Task: estimate the HSE06 on r2SCAN+rVV10 geometries result for (Ca, Ta)-codoped t-HfO2 (P42/nmc) with dopants on 6.25% and 12.5% of cation sites, respectively (stress-free, Hf26Ta4Ca2O64 SQS supercell, one configuration) (remark: not checked against measurements; the tetragonal cell is distorted, and is tetragonal only on average).
Answer: highest occupied level relative to that of the polar Pca2_1 phase, aligned at the anions -0.28 eV and CBM position referenced to the CBM of the polar Pca21 phase, using anion alignment 0.24 eV

Task: estimate the HSE06 on r2SCAN+rVV10 geometries result for Ag:Hf0.5Zr0.5O2 in the antipolar Pbca phase, 6.25 cation% Ag, with compensating V_O on 4.69% of O sites (stress-free, Hf15Zr15Ag2O61 SQS supercell, one configuration) (remark: not checked against measurements).
Answer: highest occupied level relative to that of the polar Pca2_1 phase, aligned at the anions -0.15 eV and CBM position referenced to the CBM of the polar Pca21 phase, using anion alignment -0.08 eV

Q: What does HSE06 on r2SCAN+rVV10 geometries give for monoclinic (P21/c) ZrO2 with Mg on 6.25% of the cation sites and W on 6.25% of the cation sites (stress-free, one quasi-random Zr28Mg2W2O64 cell) (remark: not checked against measurements)?
A: The highest occupied level relative to that of the polar Pca2_1 phase, aligned at the anions is -0.01 eV and the CBM position referenced to the CBM of the polar Pca21 phase, using anion alignment is -0.10 eV.

Q: What does HSE06 on r2SCAN+rVV10 geometries give for ZrO2 + 3.12 at.% Ca + 6.25 at.% Nb (cation basis), orthorhombic Pbca, antipolar (stress-free, Zr29Nb2CaO64 SQS supercell, one configuration) (remark: not checked against measurements)?
A: The highest occupied level relative to that of the polar Pca2_1 phase, aligned at the anions is -0.09 eV and the CBM position referenced to the CBM of the polar Pca21 phase, using anion alignment is -0.03 eV.

Q: What does HSE06 on r2SCAN+rVV10 geometries give for P42/nmc-phase HfO2 whose cation sites are 6.25% Eu and whose O sites are 1.56% vacant, the vacancies compensating the dopant (stress-free, Hf30Eu2O63 SQS supercell, one configuration) (remark: not checked against measurements; the tetragonal cell is distorted, and is tetragonal only on average; 4f levels left out)?
A: The highest occupied level relative to that of the polar Pca2_1 phase, aligned at the anions is -0.01 eV and the CBM position referenced to the CBM of the polar Pca21 phase, using anion alignment is 1.11 eV.

Task: estimate the HSE06 on r2SCAN+rVV10 geometries result for Hf0.5Zr0.5O2 + 12.5 at.% Y + 6.25 at.% W (cation basis), orthorhombic Pbca, antipolar (stress-free, Hf13Zr13Y4W2O64 SQS supercell, one configuration) (remark: not checked against measurements).
Answer: highest occupied level relative to that of the polar Pca2_1 phase, aligned at the anions -0.07 eV and CBM position referenced to the CBM of the polar Pca21 phase, using anion alignment -0.07 eV

Task: estimate the HSE06 on r2SCAN+rVV10 geometries result for holmium-doped Hf0.5Zr0.5O2, monoclinic P21/c polymorph, 18.8% cation-site substitution, 4.69% of O sites vacant as compensation (stress-free, Hf13Zr13Ho6O61 SQS supercell, one configuration) (remark: not checked against measurements; the polar phase is strongly distorted; a more distorted form of the stress-free polar phase is lower; 4f levels left out).
Answer: highest occupied level relative to that of the polar Pca2_1 phase, aligned at the anions -0.06 eV and CBM position referenced to the CBM of the polar Pca21 phase, using anion alignment -0.14 eV

Q: What does HSE06 on r2SCAN+rVV10 geometries give for Se-for-anion substituted P42/nmc ZrO2, 3.12% of the anion sites (no applied stress or strain, modeled with a Zr32O62Se2 cell) (remark: not checked against measurements; the tetragonal cell is distorted, and is tetragonal only on average)?
A: The highest occupied level relative to that of the polar Pca2_1 phase, aligned at the anions is -0.18 eV and the CBM position referenced to the CBM of the polar Pca21 phase, using anion alignment is 0.10 eV.